Calculated properties

Task: estimate the r²SCAN result for an O atom (bonded to 2 In and 1 Zn; 4.00 Å from the defect) at an O vacancy (charge +2; the missing O was bonded to 3 Ga; nearest metals Ga at 1.7 Å, Ga at 2.1 Å, Ga at 2.7 Å, Ga at 2.7 Å and In at 3.3 Å) in a-InGaZnO4 (cooling rate 3 K/ps) (remark: not checked against measurements; a learned potential made the glass; includes a lasting rearrangement of the glass; without the cell's charged background, about 0.2 eV higher per unit of positive charge; with the core hole its sign may differ).
Answer: initial-state O 1s binding-energy shift (relative to its element's mean in the defect-free film) -0.51 eV and initial-state O 1s binding-energy shift (relative to the same atom without the defect) -0.27 eV